DFT results

Q: What does WC give for monoclinic iron(II) fluoride(110) surface (C2/m) (6.5 Å slab) (remark: not the ground state)?
A: The net magnetic moment μ is 1.33 Bohr magnetons per atom.

Task: estimate the DFT-r2SCAN result for N substituting for O (site 3 of 4) in Bi2GeO5 (Cm) (1 in 20) (remark: doubtful: it includes the strain energy of another functional's geometry).
Answer: substitution energy E_sub 4.95 eV

Task: estimate the DFT-r2SCAN result for monoclinic AuPd₂Pt (C2/m).
Answer: electronic DOS in a window of about ±0.4 eV centered on the Fermi energy 1.209 states/eV per atom

Q: What does DFT-PBEsol give for a (010)-cut slab of chromia (slab thickness of about 8 Å) (remark: not the ground state)?
A: The unit-cell parameter a is 2.895 angstrom, the unit-cell parameter b is 9.079 angstrom, the average distance from each atom to its closest neighbor is 1.935 angstrom and the separation of the outermost nuclei along the surface normal is 6.189 angstrom.

Task: estimate the DFT (LDA) result for monoclinic InAgTeSe (P2₁) (remark: doubtful: it includes the strain energy of another functional's geometry).
Answer: mixing enthalpy with respect to P21 AgInTe₂ and P21 AgInSe₂ 7.270 meV atom⁻¹

Task: estimate the optPBE-vdW result for orthorhombic CoMo₅Ta₆(001) surface (Immm) (6.7 Å slab) (remark: doubtful: it includes the strain energy of another functional's geometry).
Answer: surface energy 2.92 J m-2

Q: What does DFT-PBEsol give for a (101̄1)-cut slab of AlP₃ (≈10 Å thick, Al → Ga substitution at the outermost Al sites)?
A: The electronic DOS in a window of about ±0.2 eV centered on the Fermi energy is 0.076 states/eV per atom.

Task: estimate the PET-OMat-S (machine-learned potential) result for orthorhombic Zn₃ZrSc (Cmcm) (remark: without LO-TO splitting).
Answer: highest Γ-point phonon frequency 241 cm⁻¹

Q: What does MVS give for rhombohedral AlAg₆(0001) surface (R3̄) (7.0 Å slab) (remark: doubtful)?
A: The electronic DOS in a window of about ±0.2 eV centered on the Fermi energy is 0.336 states/eV per atom.

Task: estimate the DFT-HSE06 result for monoclinic ordered CaS₀.₈Se₀.₂ (C2/m).
Answer: unit-cell parameter a 13.49 angstrom, unit-cell parameter b 4.065 angstrom, unit cell dimension c 9.964 angstrom, density ρ 2.848 g cm⁻³, average distance from each atom to its closest neighbor 2.848 angstrom and conventional unit cell angle β 119.5 °

Q: What does BLYP give for tetragonal ZnCoY₂(110) surface (P4/mmm) (4.8 Å slab)?
A: The WF is 2.10 eV.

Q: What does vdW-DF2 give for monoclinic ordered PbSn₂S₁.₅Se₁.₅(110) surface (P2/m) (3.6 Å slab)?
A: The conduction band minimum below the vacuum level is 4.31 eV.

Q: What does SCAN give for purple plague (AuAl₂)?
A: The electronic DOS in a window of about ±0.4 eV centered on the Fermi energy is 0.289 states/eV per atom.

Task: estimate the DFT-r2SCAN result for orthorhombic Al₂PdPt₂Zr₃Mg(010) surface (Amm2) (6.2 Å slab).
Answer: surface energy 2.14 J m-2

Task: estimate the r2SCAN+rVV10 result for an isolated sheet of monoclinic ordered Sn₀.₅Ge₀.₅Se₀.₆₂₅Te₀.₃₇₅ (Pm) (1-layer slab) (remark: doubtful: the cells may differ in a second way, such as a distortion that only some of them made, so their differences needn't come from the stated change).
Answer: hole effective mass (harmonic mean over directions) 0.162 m_e

Task: estimate the DFT-HSE06 result for Y5SbBi4 (Immm).
Answer: calculated band-gap energy 0.00 eV